In3Ga2Sn2 (space group C2/m) | r2SCAN | formation energy per atom: 0.11 eV/atom
NiScSi3 (space group Cmmm), (100) slab, 7.6 Å thick film | vdW-DF-cx | DOS near EF (about ±0.2 eV): 0.486 states/eV per atom
ZnInLaTe3 (space group P21/m) | r2SCAN | incompressibility: 20 GPa
Cu3Ni (space group Pmmn), (001) slab, 4.3 Å thick film | MACE-MPA-0 (machine-learned potential) | surface energy: 1.37 J/m²
Pt2MoGe3 (space group Pmc21), (010) slab, 9.3 Å thick film | SOGGA | DOS near EF (about ±0.2 eV): 0.612 states/eV per atom
LaNi4Zn2 (space group I4/mmm), neutral La-on-Zn antisite, 28-atom cell | HISS | DOS near EF (about ±0.4 eV): 0.354 states/eV per atom
In4Au5Ni (space group C2/m), (010) slab, 8.0 Å thick film | r2SCAN | ⟨dNN⟩: 2.675 Å | slab thickness d between the centres of the outermost atoms: 6.432 Å | smallest interatomic separation: 2.559 Å
Pb2SnSSe2 (space group P-3m1) | r2SCAN+rVV10 (remark: doubtful: it includes the strain energy of another functional's geometry) | formation energy per atom: -0.62 eV/atom
B3N2As (space group R32) | GFN1-xTB (tight binding) (remark: doubtful: it relaxed to a cell whose proportions differ from the given one's by over 8%) | elastic constant C13: 16.78 GPa | elastic constant C33: 47.45 GPa | elastic constant C44: 3.85 GPa | ν_VRH: 0.270
V3CaO8 (space group C2/m) | r2SCAN | smallest interatomic separation: 1.637 Å
BiAuOSe (space group P21) | PBEsol | computed widest band gap in the vicinity of the Fermi level: 0.813 eV | computed electronic gap between occupied and empty levels: 0.813 eV
Sc3Ge4 (space group Cmcm), neutral germanium vacancy defect (next to 2 Ge and 7 Sc), supercell size: 42 atoms, chemical potential limit: Ge-rich | HSE06 (remark: doubtful: it includes the strain energy of another functional's geometry) | E_form: 1.74 eV
NiInO3 (space group R3c), (11-20) slab, 10.4 Å thick film | HSE06 (remark: doubtful: it includes the strain energy of another functional's geometry) | surface energy: 0.94 J/m²
RuLaAsO (space group P4/nmm), (100) slab, 4.1 Å thick film | PBEsol | ionization potential (IP): 4.22 eV
Ni7PtGe5Si3 (space group Pm), iron substitutional on nickel (site 2 of 7), on 1 of 14 sublattice sites | vdW-DF2 | DOS near EF (about ±0.4 eV): 0.334 states/eV per atom
Ca4Ag4BiSb3 (space group Pm) | r2SCAN | mixing enthalpy with respect to Pnma CaAgSb and Pnma CaAgBi: 1.496 meV atom⁻¹
Ni2MoTi3 (space group P4/mmm), (110) slab, 6.6 Å thick film | r2SCAN | electron work function: 4.38 eV
ZnNi3Ca2Si4 (space group P-4m2), neutral silicon vacancy defect (site 1 of 3), calculated in a cell of 30 atoms | r2SCAN | mean outward NN displacement Δr around the defect: -0.028 Å | largest atomic shift in the host crystal: 0.121 Å
Hf2NbGa (space group P4/mmm), (110) surface, 7.3 Å film | r2SCAN | DOS near EF (about ±0.2 eV): 1.050 states/eV per atom
Cd2SeTe (space group Pmm2), neutral cadmium vacancy defect (site 3 of 6), 24-atom cell, chemical potentials of the pure elements | PBEsol (remark: doubtful: the cell, or its vacuum, may be too small for this result) | E_form: 2.35 eV
La2AsSb (space group P4/mmm) | PBEsol | computed energy band gap: 0.00 eV
Bi2Se2Te (space group R3m), nanosheet, N = 2 layers | TASK | conduction-band effective mass: 0.16 m₀
NiAs-type NiPo, (10-10) slab, 10.8 Å thick film | HSE06 (remark: doubtful: it includes the strain energy of another functional's geometry) | surface energy: 0.47 J/m²
Sn3C5 (space group P-43m) | PBEsol | formation energy per atom: 1.14 eV/atom
WTa2Ge3Si3 (space group C2), manganese substitutional on tantalum, on 1 of 6 sublattice sites | rev-vdW-DF2 | DOS near EF (about ±0.4 eV): 0.329 states/eV per atom
Cd2MgSTe2 (space group P3m1), (11-20) slab, 6.6 Å thick film | SG4 (remark: doubtful: it includes the strain energy of another functional's geometry) | surface energy: 0.28 J/m²
Ni5Co (space group P2/m), (001) slab, 6.0 Å thick film | PBEsol | DOS near EF (about ±0.2 eV): 1.516 states/eV per atom | DOS spin polarization near EF: -79.93 % | highest spin moment of any atom: 1.773 μB
NbTiPb2O6 (space group P4/mmm), bismuth substitutional on lead, on 1 of 8 sublattice sites | HSE06 (remark: doubtful: it includes the strain energy of another functional's geometry) | substitutional energy: 2.14 eV
NiCo2Rb2S4 (space group Fmmm), (110) slab, 9.8 Å thick film | r2SCAN | surface energy: 0.77 J/m²
Mg2SeTe (space group R3m), (11-20) slab, 10.9 Å thick film | PET-OMat-S (machine-learned potential) | surface energy: 0.33 J/m²
Bi2PdY (space group P4/nmm), (100) slab, 4.6 Å thick film | vdW-DF3-opt2 (remark: doubtful) | DOS near EF (about ±0.2 eV): 0.611 states/eV per atom
ScLa3Sr3Se8 (space group R-3m), neutral selenium vacancy defect (6-fold site), calculated in a cell of 30 atoms | r2SCAN | mean outward NN displacement Δr around the defect: -0.031 Å | largest atomic shift in the host crystal: 0.041 Å